Computed values

According to HISS, the Ag2F5Zn(001) surface [Cmcm] (10.6-Å-thick slab) (remark: doubtful: it includes the strain energy of another functional's geometry) has a surface energy of 0.07 J/m2.